DFT results

With r2SCAN+SOC, we obtain for Tl$_3$Mn$_2$Cl$_2$F$_5$ (I4/mmm, #139) a manganese orbital moment m$_{orb}$ for S ∥ c of 0.002 Bohr magnetons and an orbital magnetic moment of manganese with spins along [110] of 0.002 Bohr magnetons.
Calculations on Fe3Rh4Ga (P4/mmm) with r2SCAN+SOC yield a rhodium orbital moment m$_{orb}$ for S ∥ c of 0.047 Bohr magnetons and an orbital moment of Rh for a-axis magnetisation of 0.047 Bohr magnetons.